First-principles data

We ran LDA on Mn substituting for Si at the Σ3 (112)[1-10] symmetric tilt grain boundary of fluorite CoSi2 (areal solute density 0.96 atoms/nm²) and found that its local magnetic moment on the Mn solute is 2.45 μ_B.